DFT results

Calculations on rock-salt LaTe (structure optimized with r2SCAN) with PBEsol (remark: without dispersion, so weakly bound layers or chains may lie too far apart) yield an average Fermi velocity of 6.50 ×10⁵ m/s.
Calculations on Si₂H₆ on NH-covered TiN(111) (θ = 1 ML NH, next-layer N sites) (not dissociated, surface concentration 1.08E14 cm-2) with rev-vdW-DF2 (remark: not checked against measurements; an idealized termination) yield an Ead (negative values indicate attraction to the surface) of -0.29 eV.
With optB88-vdW//r²SCAN+rVV10, we obtain for the reaction O-[C3H9Si]* + Hf(MeCp)2Me2 → O-Hf(MeCp)2Me* + [C3H9Si]Me (Hf(MeCp)2Me2 = dimethylbis(methylcyclopentadienyl)hafnium) at a full inhibitor layer of (dimethylamino)trimethylsilane (bound by SiMe3(NMe2) + H* → SiC3H9* + C2H7N; 2.8 per nm²) on amorphous SiO₂ with 4.1×10¹⁴ OH/cm² (lateral cell area: 1.45 nm²) (remark: not checked against measurements; a higher saddle may lie on the way; one patch of a glass that a learned potential made; the slab has a lower form) a TS energy relative to separated reactants of 2.21 eV and a transition-state energy relative to the adsorbed state of 3.09 eV.
Calculations on the etch reaction LaF3(s) + NH3(g) → LaF3(NH3)(g) of LaF₃ in its bulk form (P-3c1) with RPBE//r²SCAN+rVV10 (remark: only r2SCAN+rVV10 has a lab check's verdict) yield an energy of the overall reaction per atom removed of 1.65 eV.